Lu2NiRhO6 (P21/c)
functional: HSE06
formation energy from the elements: -2.37 eV atom⁻¹